First-principles data

An I atom (in I3Ti; bonded to Ti, and to 3 Rh of the surface; one of 2 alike) of reacted TiI4 (split into I3Ti (on Rh) and I (on Rh)) on uncovered (111) face of rhodium (coverage 1.01 per nm²) was studied in r2SCAN on r2SCAN+rVV10 geometries (remark: other products may be lower), where its I Bader charge (ground state) equals -0.24 e, its I Bader charge (core-hole state, incl. hole charge) equals 0.02 e and its adsorbate's uptake of Bader electrons in response to core ionisation (overstates the charge transfer) equals 0.84.
Iodine diffusing interstitially in TiAlN2 (#141) (at rest I takes a site of N and pushes that atom out, at the highest saddle for diffusion within the (001) plane, I next to 4 N and 3 Al and 4 Ti, host N displaced off the lattice sites) was studied in DFT-r2SCAN, where its Bader charge on I equals -0.55 e and its iodine atomic volume V from Bader partitioning equals 19.2 Å³.